First-principles data

r²SCAN gives Ir₅ZnAl₄ intermetallic [P4/mmm] a mean Bader basin volume (Ir) of 21.6 Å³, a mean Bader basin volume (Zn) of 9.6 Å³ and a mean Bader basin volume (Al) of 4.1 Å³.

r²SCAN gives the nickel silver antimonide NiAgSb₄ [P2₁/c] a mean Bader basin volume (Ni) of 14.3 Å³, a mean Bader basin volume (Ag) of 20.2 Å³ and a mean Bader basin volume (Sb) of 25.9 Å³.

r2SCAN+rVV10 gives K3YAc2S6 [C2/m] a mean Bader basin volume (K) of 21.6 Å³, a mean Bader basin volume (Y) of 15.0 Å³, a mean Bader basin volume (Ac) of 24.9 Å³ and a mean Bader basin volume (S) of 36.4 Å³.

r²SCAN predicts that the lanthanum copper silver arsenide La₂Cu₃AgAs₄ [P4̄m2] has a mean Bader basin volume (La) of 21.9 Å³, a mean Bader basin volume (Cu) of 13.8 Å³, a mean Bader basin volume (Ag) of 18.9 Å³ and a mean Bader basin volume (As) of 22.3 Å³.